Calculated properties

r2SCAN+rVV10 gives rhombohedral Mo₆YTe₈ in R3̄ an unscreened Drude plasma energy of 1.31 eV, a lowest principal unscreened plasma frequency of 1.16 eV, an energy of the lowest-lying plasmon of 19.57 eV, a solar energy absorption of an opaque layer of 57 %, a visible light transmittance of a 10 nm film of 25 % and a hyperbolic window width of 0.00 eV. r2SCAN predicts that monoclinic Ga₂AgMg in C2/c has an unscreened Drude plasma energy of 6.30 eV, a lowest principal unscreened plasma frequency of 5.75 eV, an energy of the lowest-lying plasmon of 11.90 eV, a plasmonic FOM (−Re ε/Im ε) at 633 nm of 1.0, a solar energy absorption of an opaque layer of 21 % and a visible light transmittance of a 10 nm film of 15 %. r2SCAN predicts that SrFeRuGe2 in I-4m2 has an unscreened Drude plasma energy of 3.33 eV, a lowest principal unscreened plasma frequency of 3.12 eV, an energy of the lowest-lying plasmon of 15.35 eV, a solar energy absorption of an opaque layer of 51 %, a visible light transmittance of a 10 nm film of 26 % and a hyperbolic window width of 0.00 eV. r2SCAN predicts that orthorhombic Pt₂Co₂Zr₇ in Imm2 has an unscreened Drude plasma energy of 2.40 eV, a lowest principal unscreened plasma frequency of 1.52 eV, an energy of the lowest-lying plasmon of 14.71 eV, a plasmonic FOM (−Re ε/Im ε) at 633 nm of 0.13, a solar energy absorption of an opaque layer of 39 % and a visible light transmittance of a 10 nm film of 22 %. r2SCAN predicts that tetragonal GaIn₂Ca in I4/mmm has an unscreened Drude plasma energy of 6.20 eV, a lowest principal unscreened plasma frequency of 5.20 eV, an energy of the lowest-lying plasmon of 11.85 eV, a plasmonic FOM (−Re ε/Im ε) at 633 nm of 1.1, a solar energy absorption of an opaque layer of 22 % and a visible light transmittance of a 10 nm film of 19 %. r2SCAN gives tetragonal Al₄Pd₃Ca₂Si in P4̄m2 an unscreened Drude plasma energy of 4.99 eV, a lowest principal unscreened plasma frequency of 3.07 eV, an energy of the lowest-lying plasmon of 13.76 eV, a plasmonic FOM (−Re ε/Im ε) at 633 nm of 0.71, a solar energy absorption of an opaque layer of 31 % and a visible light transmittance of a 10 nm film of 31 %. r2SCAN+rVV10 predicts that monoclinic Sn₄SeS₅ in C2/m has an unscreened Drude plasma energy of 2.89 eV, a lowest principal unscreened plasma frequency of 1.10 eV, an energy of the lowest-lying plasmon of 16.92 eV, a solar energy absorption of an opaque layer of 62 %, a visible light transmittance of a 10 nm film of 45 % and a hyperbolic window width of 0.26 eV. r2SCAN gives tetragonal Al₂Th₃C₂ in I4/mmm an unscreened Drude plasma energy of 2.62 eV, a lowest principal unscreened plasma frequency of 2.12 eV, an energy of the lowest-lying plasmon of 14.40 eV, a plasmonic FOM (−Re ε/Im ε) at 633 nm of 0.03, a solar energy absorption of an opaque layer of 45 % and a visible light transmittance of a 10 nm film of 22 %. r2SCAN predicts that cubic PbSc₃C in Pm3̄m has an unscreened Drude plasma energy of 2.92 eV, an energy of the lowest-lying plasmon of 0.61 eV, an interband absorption onset energy of 0.78 eV, a spectral width of the transmission window above the plasmon of 0.17 eV, a solar energy absorption of an opaque layer of 55 % and a visible light transmittance of a 10 nm film of 27 %. r2SCAN predicts that VCrB2 in Amm2 has an unscreened Drude plasma energy of 4.99 eV, a lowest principal unscreened plasma frequency of 4.25 eV, a plasmonic FOM (−Re ε/Im ε) at 633 nm of 0.01, a solar energy absorption of an opaque layer of 42 %, a visible light transmittance of a 10 nm film of 25 % and a hyperbolic window width of 0.00 eV. r2SCAN gives orthorhombic Fe₂LaC₂ in Fddd an unscreened Drude plasma energy of 2.81 eV, a lowest principal unscreened plasma frequency of 1.81 eV, an energy of the lowest-lying plasmon of 11.67 eV, a solar energy absorption of an opaque layer of 47 %, a visible light transmittance of a 10 nm film of 26 % and a hyperbolic window width of 0.00 eV. r2SCAN gives trigonal GaInPd₄La₂ in P3̄m1 an unscreened Drude plasma energy of 4.78 eV, a lowest principal unscreened plasma frequency of 3.36 eV, an energy of the lowest-lying plasmon of 10.49 eV, a plasmonic FOM (−Re ε/Im ε) at 633 nm of 0.54, a solar energy absorption of an opaque layer of 40 % and a visible light transmittance of a 10 nm film of 48 %.